DFT results

Formula; Symmetry; Case; Functional; E_ads(H) from r2SCAN [eV]; ΔE_ads(CO) at the r²SCAN level [eV]; ΔE(H*) − ΔE(CO*) computed with r2SCAN [eV]
PdBi2; Pnnm; (101) surface, slab: large; r²SCAN; 0.33; -0.48; 0.81